Computed values

* CsICl2 (R-3m): r²SCAN bulk modulus 12 GPa
* orthorhombic MnFe$_6$In$_5$O$_{18}$ (Pnnm): r2SCAN+U+rVV10 bulk modulus 190 GPa